LDA run on GaTiZn (space group P6̄m2, #187) finished: energy of formation = -0.39 eV per atom
PBEsol run on Cd₃Ge₂MgO₈ (space group R3̄m, #166) finished: energy of formation = -1.58 eV per atom
PBEsol run on D022 Al₃Ta (space group I4/mmm, #139) finished: energy of formation = -0.32 eV per atom [expt.: formation enthalpy = -26.1 kcal/mol (298 K)]
HSE06 run on CHfNbZn (space group P3̄m1, #164) finished: energy of formation = -0.53 eV per atom